First-principles data

- In interstitial in a-Si2N2O, q = 0, average of the lowest-energy sites of the cells: r2SCAN (remark: this method missed its lab check; a learned potential made the glass; charge or spin leaves the guest in some cells; the guest binds to a flaw of the glass in some cells) separation of the indium atom from its closest neighbor 2.53 Å